PBEsol run on Mo5WCo2 (P-4m2) finished: excess enthalpy over a mechanical mixture of Pm3̄n Mo₃Co and Pm3̄n W₃Co = -2.345 meV/atom, ν (Hill average) = 0.303, polycrystalline longitudinal sound velocity = 6.204 km s⁻¹, v_t (polycrystal) = 3.295 km s⁻¹, Debye characteristic temperature from elastic data = 453.1 K